Simulation summary

τ1-Fe3Al3Si2(10-1)
functional: RPBE
remark: on (10−1), N next to Al, H to Fe
DFT-RPBE NH3 dissociation barrier starting from the gas-phase molecule: 0.01 eV
dissociation barrier of adsorbed NH3 (RPBE): 0.84 eV
transition-state energy ETS for dissociative adsorption of NH3 with the RPBE functional: 0.01 eV
DFT-RPBE energy of side-by-side NH3 dissociation products: -1.07 eV